formula & symmetry & case & theory & remark & result \\
\hline
Ru(0001) (clean) & - & band of the C-O stretch of CO bonded to W (mixed with the C-O stretch of CO bonded to Ru; the lower in wavenumber of 2 such; one mode per cell) at the reacting site after the step W(CO)5* → W(CO)4* + CO* (earlier: W(CO)6 dissociates at its bond to CO), 1.0 nm² cell & r²SCAN+rVV10 & not checked against measurements; the product may have lower forms & surface-normal component of the infrared intensity per cell 68 km/mol \\
reaction Ni(iPr-amd)2* → Ni(CH$_{3}$CH(CH$_{3}$)NC(CH$_{3}$)NC(CH$_{3}$)CH$_{3}$)(iPr-amd)* + H* on Al/Ni-terminated NiAl(110) precovered with 4.9 C$_{2}$H$_{5}$ per nm² & - & 1.64 nm² cell, iPr-amd: N,N'-diisopropylacetamidinate & harmonic transition-state theory on RPBE//rev-vdW-DF2 & the barrier may be too high, as the path starts above the reactants' lowest state; may be too fast, as any rise to the separated fragments isn't counted; the reactant is unbound in this method, so this means little & log₁₀ of the forward rate constant k$_{f}$ (s⁻¹) at 200 °C -13.3; log₁₀ of the forward rate constant k$_{f}$ (s⁻¹) at 300 °C -8.9; log₁₀ of the forward rate constant k$_{f}$ (s⁻¹) at 400 °C -5.7 \\
Ge(111) surface whose outermost atoms are each bonded to one terminal H & - & ordered monolayer of the alkyne C14H26 (Ge-H* + R-C≡CH → Ge-CH=CHR*, R = dodecyl), 4.81 molecules per nm², 2 per cell & r²SCAN+rVV10 on rev-vdW-DF2 geometries & not checked against measurements & ΔE$_{rxn}$ per molecule (vs uncoated surface + gas, negative if favourable) -3.06 eV \\
a Ge vacancy near the interface of Al2O3 on Ge(001) & - & 3.3 Å into the Ge from interface 1, the upper (001) face of Ge against Al2O3, at a site bonded to 4 Ge & HISS & one site in one model; not converged with the cell's size; the same calculation in HSE06 missed its lab check & thermodynamic transition level ε(-2/-3) relative to the Ge valence band maximum 0.89 eV \\
Ga-Zn-O in the amorphous phase (Ga:Zn at. ratio 1:1) & - & Ga atom (bonded to 4 O at 1.80 to 1.88 Å) (the higher in coupling of 2 such), defect-free, quenched sample 7 & LAK on r²SCAN geometries & such values missed their lab check; a learned potential made the glass & ⁷¹Ga quadrupolar coupling constant C_Q 12.7 MHz \\
Rh(acac)3* -> Rh(acac)2* + acac* on Rh(211), NH precoverage 5.6 per nm² & - & 1.78 nm² cell, acac: acetylacetonate & harmonic transition-state theory on optB88-vdW//rev-vdW-DF2 & the same calculation in rev-vdW-DF2 missed its lab check on clean surfaces' barriers; DFT didn't follow the whole path; may be too fast, as any rise to the separated fragments isn't counted & log₁₀ of the forward rate constant k$_{f}$ (s⁻¹) at 200 °C -1.7; log₁₀ of the forward rate constant k$_{f}$ (s⁻¹) at 300 °C 0.6; log₁₀ of the forward rate constant k$_{f}$ (s⁻¹) at 400 °C 2.3 \\
interstitial Co in a-C:H (36 at.% H) & - & charge 0, mean over cells & r²SCAN+rVV10 on r²SCAN geometries & not checked against measurements; the glass is a bond-switching model; charge or spin leaves the guest in some cells; the glass settles at the lowest site, which raises the barrier; a lower path may be missing & effective migration barrier over 10 Å, measured from the lowest site 2.62 eV \\
β-Si3N4 & P63/m & Mg on Si's site next to Si on N's site, on the N site with 3 Si neighbours at a mean 1.74 Å, net spin 1 μB at charge +2 and 0 μB at charge +1, in a metastable form at charge +1 & HSE06 & it has rearranged away from the named sites & ε(+1/+2) − E$_{v}$ 3.11 eV; E$_{c}$ − ε(+1/+2) 2.66 eV \\